Calculated properties

crystal  case  theory  remark  result
splitting of the SiH2-Si bond by F⁻ at a (100)-type edge atom of a water-solvated ten-atom silicon cage with dangling bonds saturated by hydrogen  3 further explicit waters, etchant at 1 mol/L, an alternative to the lowest path found, direct path with no adduct  r2SCAN-D4/SMD//B3LYP-D4  this method missed its lab check; rough, as a constrained structure stands in for a saddle  Gibbs free energy of activation ΔG‡ at 25 °C for the greatest climb from the reactants or any previously reached minimum 92.4 kJ/mol
aqueous oxidation of the Si-C bond of Si(OH)3-CH2SiH3 (a cluster model of SiC or SiCO) by peracetic acid  3 further explicit waters, etchant at 1 mol/L, multistep oxidation  ωB97M-V/C-PCM//B3LYP-D4  this method missed its lab check; probably too high, as this functional overestimates saddles with a long O-O bond  Gibbs free energy of activation ΔG‡ at 25 °C for the greatest climb from the reactants or any previously reached minimum 165.5 kJ/mol; log10 of the Eyring rate constant per bond (s⁻¹) at 25 °C and 1 M etchant -16.2
the aqueous cleavage of the Si-O bond of Si(OH)2-O in the ring Si(OH)2O(SiH2O)3 (a cluster model of SiO2) by HF with H3O⁺  3 further explicit waters, etchant at 1 mol/L, its parts already together, associative path  PBE0-D3(BJ)/SMD//B3LYP-D4  this method missed its lab check  Gibbs free energy of activation ΔG‡ at 25 °C for the greatest climb from the reactants or any previously reached minimum 66.9 kJ/mol; log10 of the Eyring rate constant per bond (s⁻¹) at 25 °C and 1 M preassociated etchant 1.1
hydrolysis of the Hf–O bond in the HfO2 cluster model Hf(OH)3-OHf(OH)3 by H2O in aqueous solution  3 further explicit waters, in pure water, hydrolysis  ωB97M-V/C-PCM//B3LYP-D4  this method missed its lab check; the metal has fewer neighbors than in many solids, so may react far more easily than its film; the metal may hold too few waters; ωB97M-V's barriers on metals are below measured ones; forms with a further bridge, which can be much lower, were left out  Gibbs free energy of activation ΔG‡ at 25 °C for the greatest climb from the reactants or any previously reached minimum 67.3 kJ/mol; log10 of the Eyring rate constant per bond (s⁻¹) in pure water at 25 °C 1.0
aqueous Si(OH)3-CH2SiH3 + H3PO4 reaction (Si-C cleavage, SiC or SiCO cluster model)  3 further explicit waters, etchant at 1 mol/L, an alternative to the lowest path found, direct path with no adduct  ωB97M-V/SMD//B3LYP-D4  this method missed its lab check  Gibbs free energy of activation ΔG‡ at 25 °C for the greatest climb from the reactants or any previously reached minimum 154.0 kJ/mol
the aqueous cleavage of the Si-C bond of Si(OH)3-C≡CH (a cluster model of a low-k film, as made or after a plasma) by acid hydrolysis with H3O⁺  3 further explicit waters, etchant at 1 mol/L, associative path  LC-ωPBE-D3(BJ)/SMD//B3LYP-D4  this method missed its lab check; probably too high, as the hydronium must stay beside the bond  Gibbs free energy of activation ΔG‡ at 25 °C for the greatest climb from the reactants or any previously reached minimum 155.7 kJ/mol; log10 of the Eyring rate constant per bond (s⁻¹) at 25 °C and 1 M etchant -14.5
Ge-Si bond oxidation in an aqueous medium with HO2⁻ as the oxidant (SiGe represented by a Ge(SiH3)2F-SiH3 cluster)  3 further explicit waters, etchant at 1 mol/L, multistep oxidation  r2SCAN-D4/SMD//B3LYP-D4  this method missed its lab check; ωB97M-V's barriers for Ge and SiGe are far above those from measured etch rates  ΔG‡(25 °C, largest rise from reactants or any earlier minimum, incl. off-path) 20.8 kJ/mol; log10 of the Eyring rate constant per bond (s⁻¹) at 25 °C and 1 M etchant 9.2
aqueous cleavage of the Ge-O bond of Ge(OH)2F-OSiH3 (a cluster model of SiGe's oxide) by H2O2 (keeping its O-O bond)  3 further explicit waters, etchant at 1 mol/L, associative path  ωB97M-V/C-PCM//B3LYP-D4  this method missed its lab check  Gibbs free energy of activation ΔG‡ at 25 °C for the greatest climb from the reactants or any previously reached minimum 45.2 kJ/mol; log10 of the Eyring rate constant per bond (s⁻¹) at 25 °C and 1 M etchant 4.9
rupture of the Si–N linkage upon HF2⁻ attack on Si(NH2)3–NH2 (a molecular model of silicon nitride) in aqueous media  3 further explicit waters, etchant at 1 mol/L, associative path  PBE0-D3(BJ)/SMD//B3LYP-D4  this method missed its lab check; ωB97M-V's Si-N barriers are far below those from measured etch rates  Gibbs free energy of activation ΔG‡ at 25 °C for the greatest climb from the reactants or any previously reached minimum 35.2 kJ/mol; log10 of the Eyring rate constant per bond (s⁻¹) at 25 °C and 1 M etchant 6.6
aqueous cleavage of the Ge-O bond of GeH3-OH by H2O2 (keeping its O-O bond)  3 further explicit waters, etchant at 1 mol/L, associative path  PBE0-D3(BJ)/SMD//B3LYP-D4  this method missed its lab check  Gibbs free energy of activation ΔG‡ at 25 °C for the greatest climb from the reactants or any previously reached minimum 81.1 kJ/mol; log10 of the Eyring rate constant per bond (s⁻¹) at 25 °C and 1 M etchant -1.4
Ge–Si scission by OH⁻(aq) in SiGe underneath its native oxide (cluster model: Ge(OSiH3)2(SiH3)-SiH3)  3 further explicit waters, etchant at 1 mol/L, an alternative to the lowest path found, associative path  LC-ωPBE-D3(BJ)/SMD//B3LYP-D4  this method missed its lab check; ωB97M-V's barriers for Ge and SiGe are far above those from measured etch rates  Gibbs free energy of activation ΔG‡ at 25 °C for the greatest climb from the reactants or any previously reached minimum 81.7 kJ/mol
reaction of the OH⁻ anion with Ga(OH)2(H2O)–AsH2 (model compound for GaAs) that cleaves the Ga–As linkage in water  4 further explicit waters, etchant at 1 mol/L, hydrolysis  LC-ωPBE-D3(BJ)/SMD//B3LYP-D4  this method missed its lab check; rough, as its top isn't a saddle; the metal has fewer neighbors than in many solids, so may react far more easily than its film; the metal may hold too few waters; ωB97M-V's barriers on metals are below measured ones  Gibbs free energy of activation ΔG‡ at 25 °C for the greatest climb from the reactants or any previously reached minimum 80.8 kJ/mol; log10 of the Eyring rate constant per bond (s⁻¹) at 25 °C and 1 M etchant -1.4